GGA-PBEsol run on VMnPb₂O₆ [No. 25] finished: magnetic moment = 0.36 μB/atom
vdW-DF-cx run on ordered VS₀.₅Se₁.₅ [No. 156] finished: magnetic moment = 0.27 μB/atom
HSE run on KNdTe2 [R-3m] finished: magnetic moment = 0.75 μB/atom
GGA-PBE run on LiEuO₂ [No. 166] finished: magnetic moment = 1.50 μB/atom
GGA-PBE run on Sn₂Co₃Se₂ [No. 166], at the lattice parameters of Co₃Sn₂S₂ finished: magnetic moment = 0.11 μB/atom
LDA run on Co₂PF [No. 160] finished: magnetic moment = 0.48 μB/atom
LAK run on MnSeTe [No. 14] finished: magnetic moment = 0.31 μB/atom
GGA-PBE run on FePd₃ [No. 59] finished: magnetic moment = 1.02 μB/atom [experimental value: FePd3 (Cu3Au type, Pm-3m): saturation moment per atom = 1.1 μB (atomically ordered, low temperature)]